A Ga atom (bonded to 4 O at 1.82 to 1.85 Å) in a-In–Ga–Zn–O with cation ratio In:Ga:Zn = 1:2:1 (sample 7, generated by quenching, no defect introduced) was studied in LAK on r²SCAN geometries (remark: such values missed their lab check; a learned potential made the glass), where its ⁷¹Ga quadrupole coupling C_Q (eQV_zz/h) equals -11.6 MHz.

The band of the Ga-O stretch of O bonded to Ga and Si (the higher in wavenumber of 2 such; one mode per cell) at the reacting site after the step O-H* + O-Si(SiCl3)Cl2* → (O)2Si(SiCl3)Cl* + HCl (earlier: Si2Cl6 binds at O-H and loses Cl as HCl; SiCl3 = trichlorosilyl) on amorphous InGaZnO4 with 6.9 OH per nm² (1.2 nm² cell) was studied in GGA-PBEsol (remark: such values missed their lab check in r2SCAN+rVV10; one small patch, and a learned potential made the glass; another conformer than in r2SCAN+rVV10; the product may have lower forms), where its vibrational frequency in the harmonic approximation equals 571 1/cm.

Within PBEsol ΔSCF on r²SCAN+rVV10 geometries, a Ta atom (in C6H20N4Ta; bonded to 4 N, and to O of the surface) of the adsorbed product of the step O-Ta(NMe2)4* + NH3 → O-Ta(NH2)(NMe2)3* + HNMe2 (earlier: Ta(NMe2)5 binds at O-H and loses NMe2 as HNMe2) on α-cristobalite SiO2(101) with 4.9 single silanols per nm² (coverage 0.61 per nm²) (remark: not checked against measurements; the product may have lower forms; less sure for a transition metal in a compound) is found to have a Ta 4f7/2 XPS shift relative to Ta bonded to 5 N in pentakis(dimethylamido)tantalum vapor of 1.26 eV.

(0001)-oriented wurtzite-type AlN between Ru(0001) electrodes at zero bias (8 cation planes thick, hcp Ru strained to fit the film, abrupt single-domain model, with 1/3 N removed for each outermost cation at its top interface, at the bottom electrode) was studied in LDA on r²SCAN+rVV10 geometries (remark: the same calculation in r2SCAN+rVV10 missed its lab check; a band edge may be pinned at the Fermi level; includes any change in the interface's bonding), where its ΔΦ<sub>B</sub> for electrons (P away from electrode − P toward electrode) equals -0.24 eV.

one Re atom on free-standing monolayer 1T-ZrS2 with one S vacancy in the upper face was studied in RPBE on r²SCAN+rVV10 geometries (remark: not checked against measurements; a trap on the path costs more to leave), where its activation energy for passing through the sheet from above, starting from the landing site equals 1.30 eV and its out-of-plane diffusion barrier across the sheet from the bottom side, from the landing site equals 1.97 eV.

Within DD-RSH-CAM, Ca on Ga's site in GaAlSb2 [P-4m2] (an ordered alloy) (remark: spin-orbit coupling matters here, and is left out; may be too deep; this method missed its lab check) is found to have an E(0/-) - E<sub>VBM</sub> of 0.09 eV and an E<sub>CBM</sub> - E(0/-) of 1.07 eV.

Within r²SCAN, cadmium selenide [P6<sub>3</sub>mc, #186] (B4 structure, tensile axis ∥ [2-1-10], uniaxial stress state) is found to have a strain energy at 1% tensile strain of 0.4 meV/atom, a strain energy at 2.5% tensile strain of 2.3 meV/atom, a strain energy at 5% tensile strain of 8.8 meV/atom, a strain energy at 7.5% tensile strain of 18.9 meV/atom, a strain energy at 10% tensile strain of 32.0 meV/atom and a strain energy at 12.5% tensile strain of 47.3 meV/atom.

the reaction AlH3Cl* + Cu* → AlH2Cl* + CuH* on Al/Cu-terminated η2-CuAl(001) (axes b < c < a) was studied in rev-vdW-DF2 (remark: this method missed its lab check; no saddle was found on the path), where its proposed-path barrier height with the reactants adsorbed far apart as the zero of energy equals 0.43 eV.